r²SCAN+rVV10//rev-vdW-DF2 run on SiCl₄ adsorbed on Si-terminated tetragonal MoSi₂(112) precovered with 4.0 PF₃ per nm², 1.24 nm² cell (remark: the same calculation in rev-vdW-DF2 missed its lab check on clean surfaces; the surface itself rearranges; the layer rearranges into a lower form than its reference; an adsorbed state may be short-lived; the layer has a lower arrangement that the search missed; the search may have missed a lower arrangement of the layer) finished: adsorption energy (negative if bound) = -0.36 eV, change in adsorption energy from the clean surface (positive if weaker) = 0.06 eV
PBEsol on rescaled r²SCAN geometries run on NbB2 (P6/mmm), Cl trapped at a vacancy of Nb, Cl next to 10 B and 2 Nb (remark: not checked against measurements; the real crystal is probably full of vacancies, unlike this ideal one; the small cell strains the interstitial, raising its energy) finished: binding energy of interstitial Cl to the vacancy (positive if they attract, without zero-point energy) = 5.51 eV, binding energy of interstitial Cl to the vacancy (positive if they attract, with zero-point energy from r2SCAN) = 5.54 eV
CCSD(T)//ωB97X-D3(BJ) run on gaseous WI6, name: tungsten hexaiodide (remark: not checked against measurements; the neutral has a lower form; this method's vertical and adiabatic electronic energies are in an impossible order, so at least one is poor) finished: adiabatic electron affinity = 4.21 eV
HSE06 ΔSCF on r²SCAN+rVV10 geometries run on hydroxylated (1-102) surface of α-Al₂O₃ with OH coverages of 4.1 nm⁻² (terminal) and 4.1 nm⁻² (bridging), C atom (in C3H9Si; bonded to 3 H and Si; one of 3 alike) of reacted SiMe3Cl (split into C3H9Si (on O) and Cl (on Al)), coverage 0.82 per nm² (remark: not checked against measurements; other products may be lower) finished: core-level C 1s binding-energy shift (relative to C bonded to 3 H and Si in gaseous SiMe3Cl) = -0.67 eV
r²SCAN run on SiC (#216), S_C at the perfect screw dislocation, Burgers vector 1/2⟨110⟩, line along ⟨110⟩, core structure: glide set, reconstructed with a double period, one defect per 12.3 Å of line finished: distance from S to its nearest atom (in the bulk, charge +2) = 2.18 Å, Löwdin charge of S (in the bulk, charge +2) = 0.02 e
r²SCAN+rVV10 run on free-standing wurtzite (P6_3mc) ZnO(10-10) slab with 6 cation layers, 2×1 cell, bare, doped with 1 Ca for Zn per 34 Å² cell, dopants in the outermost cation layer (remark: not checked against measurements; the k-mesh can miss a band edge) finished: ionisation energy (face near the dopants) = 3.89 eV, ionisation energy (far face) = 5.93 eV, electron affinity (face near the dopants) = 2.75 eV, electron affinity (far face) = 4.79 eV, theoretical band gap (counting any surface states) = 1.14 eV
LAK with a full core hole on r²SCAN geometries run on non-crystalline In–Ga–Zn oxide with [In]:[Ga]:[Zn] = 2:1:2, O atom (neighbours Zn at 2.09 Å (which has 4 O), In at 2.22 Å (5 O), In at 2.23 Å (5 O), In at 2.34 Å (7 O)), defect-free, quenched sample 5, 1 eV broadening, energy scale calibrated to ZnO's measured peak (remark: such values missed their lab check; a learned potential made the glass) finished: onset of the O K-edge absorption (where the cross-section reaches 0.25 Mb) = 531.27 eV, centroid of the O K-edge absorption (over 528 to 548 eV) = 537.97 eV, peak energy of the O K-edge absorption (1st of 4 peaks) = 532.6 eV, peak energy of the O K-edge absorption (2nd of 4 peaks) = 535.9 eV, peak energy of the O K-edge absorption (3rd of 4 peaks) = 539.4 eV, peak energy of the O K-edge absorption (4th of 4 peaks) = 546.1 eV
GGA-PBEsol run on Bi_4 on clean RuAl(110), lowest flat-lying form finished: shortest Bi-Bi distance within the cluster = 3.34 Å, shortest distance to a surface Ru atom = 2.70 Å, net Bader charge on the cluster = 0.26 e, net Hirshfeld spin moment on the cluster = 0.0 μB, adhesion energy against the free cluster frozen in this shape (positive if bound) = 11.29 eV
r²SCAN ΔSCF on r²SCAN+rVV10 geometries run on fluorinated wurtzite ZnO(10-10), with 11.9 F per nm², Ti atom (in Cl3Ti; bonded to 3 Cl, and to O and F of the surface) of reacted TiCl4 (split into Cl3Ti (on F, O and Zn) and Cl (on Zn)), coverage 0.75 per nm² (remark: its lab check passed, but had no case like this; the surface is metastable, as it has a lower form; its calibration, in a metal, may not carry over; other products may be lower; less sure, as electrons probably drifted into a level that the hole pulls down; less sure for a transition metal in a compound) finished: core-level Ti 2p3/2 binding energy (from the vacuum level of the adsorbate-free surface, calibrated to one measured line) = 464.89 eV
r²SCAN with semicore states run on a-GaZnO (Ga:Zn = 5:1), Ga atom (bonded to 4 O at 1.83 to 1.90 Å) (the highest in coupling of 3 such), defect-free, quenched sample 7 (remark: such values missed their lab check; a learned potential made the glass) finished: quadrupole coupling C_Q of ⁷¹Ga = 21.6 MHz
optB88-vdW//rev-vdW-DF2 run on adlayer of Cp on Al/Cu-terminated θ-CuAl2(101), 1.88 nm² cell (remark: not checked against measurements) finished: mean formation energy per adsorbate (4.8 per nm², against CH4(g) and H2(g)) = 5.66 eV, mean formation energy per adsorbate (5.3 per nm², against CH4(g) and H2(g)) = 5.86 eV
ωB97M-V/SMD//B3LYP-D4 run on acid hydrolysis of the Si–O bond in the SiO₂ cluster model Si(OSiH₃)F₂-OSiH₃ by aqueous H₃O⁺, 6 further explicit waters, etchant at 1 mol/L, associative path (remark: this method missed its lab check; the change with temperature is unreliable; probably too high, as the hydronium must stay beside the bond) finished: Gibbs energy barrier at 80 °C (largest rise from the reactants or any minimum reached first) = 68.8 kJ/mol, log10 of the Eyring rate per bond in s⁻¹ (80 °C, 1 mol/L of etchant) = 2.7, Gibbs energy barrier at 160 °C (largest rise from the reactants or any minimum reached first) = 87.2 kJ/mol, log10 of the Eyring rate per bond in s⁻¹ (160 °C, 1 mol/L of etchant) = 2.4
DD-r²SCAN run on AlAs, Al-on-As antisite defect (Al_As), net spin 2 μB at charge 0 and 1 μB at charge -1 (remark: such values missed their lab check) finished: emission width at 0 K (electron capture at charge 0) = 0.18 eV, emission width at 0 K (hole capture at charge -1) = 0.19 eV
PBEsol + Landauer transport run on Ta substituting for Al at the Σ5 (310)[001] symmetric tilt grain boundary in L12 Al₃Sc, 0.95 solute atoms per nm² (remark: the same calculation in r2SCAN missed its lab check on pure metals' clean boundaries; may not be converged) finished: specific resistance added to the clean boundary's = 0.12 fΩ m², specific resistance = 1.88 fΩ m², mean electron reflection probability = 52.2 %, Landauer conductance per area = 0.2777 ×10¹⁵ S/m²
HSE06-D3(BJ)//r²SCAN+rVV10 run on hydroxylated β-Ga₂O₃ substrate, (010) face, OH site density 5.8 nm^-2 (terminal) and 5.8 nm^-2 (bridging), reaction O-H* + GaMe2(OiPr) → O-GaMe(OiPr)* + CH4 (first ligand exchange), 1.37 nm² cell (remark: not checked against measurements) finished: adsorption energy before reaction (negative if bound) = -1.95 eV, reaction energy (from the separated reactants to the separated products, at the best site found) = -2.68 eV
harmonic transition-state theory on RPBE//rev-vdW-DF2 run on reaction NH* + O* → OH* + N* on Al/Cu-terminated η2-CuAl(001) (axes b < c < a) finished: log10 of the forward rate constant in s⁻¹ (200 °C, per site at unit coverages) = -2.9, log10 of the forward rate constant in s⁻¹ (300 °C, per site at unit coverages) = -0.2, log10 of the forward rate constant in s⁻¹ (400 °C, per site at unit coverages) = 1.7, log10 of the backward rate constant in s⁻¹ (300 °C, per site at unit coverages) = 5.3
r²SCAN+rVV10 run on HfSiO₄ (amorphous), reaction Si-O + NH3 → Si-NH2 + H-O of one molecule with one Si-O bond, at one 1.59 Å bond picked for a low transition state, with the attacked Si bonded to 4 O, and the leaving O to 1 Si and 1 Hf at an angle of 117° to the bond (remark: not checked against measurements; a learned potential made the glass; other bonds change too; the search is unsure in glasses with a metal) finished: energy of the molecule beside the bond before it reacts (relative to the free gas and the empty glass) = -1.77 eV
r²SCAN+rVV10 run on Zn₂SiO₄ (amorphous), reaction Si-O + HCl → Si-Cl + H-O of one molecule with one Si-O bond, at one 1.61 Å bond picked as typical, with the attacked Si bonded to 4 O, and the leaving O to 1 Si and 2 Zn at angles of 108° and 143° to the bond, before the molecule comes (remark: a learned potential made the glass) finished: Bader charge of the attacked Si = 3.22 e, Bader charge of the leaving O = -1.48 e
HSE06 run on baddeleyite-type HfO₂, La–C defect pair (La_Hf–C_O), on the O site with 3 Hf neighbours at a mean 2.08 Å, net spin 0 μB at charge +3 and 1 μB at charge +2 (remark: it has rearranged away from the named sites; the host also self-traps holes; such barriers missed their lab check, and real ones can be far lower) finished: classical capture barrier from the configuration-coordinate curves (hole capture at charge +2) = 0.39 eV, Marcus capture barrier (hole capture at charge +2) = 0.47 eV
rev-vdW-DF2 run on cyclo[CH(O)CH2CH2CHCHCH2CH2CH] adsorbed on Rh(100) finished: net Bader charge on the adsorbate = -0.66 e, work function change on adsorption (one adsorbate per 1.16 nm²) = -1.12 eV, highest harmonic wavenumber of the adsorbate = 2984 cm-1
r²SCAN with semicore states run on non-crystalline In–Ga–Zn oxide with [In]:[Ga]:[Zn] = 5:1:6, O atom (bonded to 3 In and 1 Zn at 2.01 to 2.36 Å), defect-free, quenched sample 7 (remark: such values missed their lab check; a learned potential made the glass) finished: quadrupole coupling C_Q of ¹⁷O = -1.62 MHz
rev-vdW-DF2 run on dissociation of adsorbed SiH₂Cl₂ into adsorbed SiH₂Cl and Cl on the I-covered, Si-terminated Mo₃Si(110) surface (5.9 I nm⁻²), 1.35 nm² cell (remark: this method missed its lab check on clean surfaces' barriers; an adsorbed state may be short-lived; the saddle has no imaginary mode on a rigid slab; the layer rearranges into a higher form than its reference, and a lower one may exist; DFT didn't follow the whole path) finished: activation barrier from the adsorbed reactant = 1.85 eV
LAK on r²SCAN geometries run on a-InGaO (In:Ga = 1:5), O atom (bonded to 3 Ga at 1.83 to 1.87 Å), defect-free, quenched sample 8 (remark: such values missed their lab check; a learned potential made the glass) finished: quadrupole coupling C_Q of ¹⁷O = 5.21 MHz
r²SCAN+rVV10 run on ZrO₂ in the monoclinic P21/c phase, clamped to the polar phase's (011) plane at 0% biaxial strain, in its own lowest orientation finished: mean in-plane stress (positive if tensile) = 10.1 GPa
HSE06 run on Al₃InAs₄ (#215), interstitial N atom (Nᵢ), an ordered alloy (remark: a lower state may be missing; this method missed its lab check on levels) finished: emission width at 300 K (electron capture at charge 0) = 0.41 eV
HSE06 on r²SCAN geometries run on non-crystalline In–Ga–Zn oxide with [In]:[Ga]:[Zn] = 2:3:1, O atom (bonded to 3 Ga; 3.16 Å from the defect) at an O vacancy (charge +2; the missing O was bonded to 1 In and 2 Ga; nearest metals In at 2.0 Å, Ga at 2.3 Å, Ga at 2.5 Å, Ga at 3.5 Å and Ga at 3.7 Å) (remark: such values missed their lab check; a learned potential made the glass; includes a lasting rearrangement of the glass) finished: quadrupole coupling C_Q of ¹⁷O = 5.43 MHz
DD-PBE0 on HSE06 geometries run on beta-Si₃N₄, Pb replacing Si (Pb_Si), charge -1, spin 1/2, about Cs symmetry (remark: this charge is never the stable one) finished: net spin on all the N atoms = 0.65 electrons, net spin on all the Pb atoms = 0.29 electrons, net spin on all the Si atoms = 0.06 electrons
HSE06//r²SCAN+rVV10 run on a-Si₂N₂O with NH₂, OH and NH at 1.7, 3.4 and 3.4 per nm² respectively, after adsorption of 5.1 HF per nm², 1.18 nm² cell (remark: a rebuilt layer, which a real surface needn't reach; one patch of a glass that a learned potential made; the starting surface has a lower form) finished: shift of the vacuum level from the unmodified surface (against the potential deep in the slab) = 0.11 eV
HSE06 run on a Ga vacancy near the interface of pseudomorphic Al0.25Ga0.75N on GaN(0001), 6.2 Å into the GaN from interface 1, the Ga face, (0001), of GaN against Al0.25Ga0.75N, at a site bonded to 4 N (remark: one site in one model; a metastable level; the defect moves or rebonds away from this site; this method missed its lab check; includes rebonding) finished: vertical level above valence band of GaN (charge +3 to +2) = 2.15 eV, relaxation energy after the vertical transition (charge +3 to +2) = 1.26 eV, vertical level above valence band of GaN (charge +2 to +3) = -0.21 eV, relaxation energy after the vertical transition (charge +2 to +3) = 1.10 eV, mass-weighted displacement ΔQ between the charge states (+3/+2) = 13.5 amu^½ Å
r²SCAN with a full core hole run on non-crystalline In–Ga–Zn oxide with [In]:[Ga]:[Zn] = 1:3:2, O atom (neighbours Ga at 1.86 Å (which has 4 O), Zn at 2.03 Å (4 O), Zn at 2.11 Å (4 O), In at 2.27 Å (6 O)), defect-free, quenched sample 8, 1 eV broadening, energy scale calibrated to ZnO's measured peak (remark: not checked against measurements; a learned potential made the glass) finished: peak cross-section of the O K-edge absorption (1st of 2 peaks) = 1.57 Mb, peak cross-section of the O K-edge absorption (2nd of 2 peaks) = 0.39 Mb
LDA on r²SCAN+rVV10 geometries run on orthorhombic (Pca2_1) Hf₀.₅Zr₀.₅O₂(001) ferroelectric capacitor with Mo(110) electrodes at zero bias, 8 cation planes thick, ordered alloy, at +2% biaxial strain, bcc Mo strained to fit the film, abrupt single-domain model, polarization counted from cubic fluorite (remark: the same calculation in HSE06 missed its lab check) finished: electron barrier (interface that the polarization points toward) = 1.32 eV
r²SCAN run on non-crystalline In–Ga–Zn oxide with [In]:[Ga]:[Zn] = 3:2:1, O atom (bonded to 2 In and 1 Ga; 2.79 Å from the defect) at interstitial H (charge -1; as H on metal; nearest metals In at 1.8 Å, In at 1.9 Å, Zn at 3.0 Å, In at 3.2 Å and Ga at 3.2 Å) (remark: such values missed their lab check; a learned potential made the glass; usually not the lowest form at this charge; includes a lasting rearrangement of the glass) finished: quadrupole coupling C_Q of ¹⁷O = 4.71 MHz, field-gradient asymmetry η = 0.79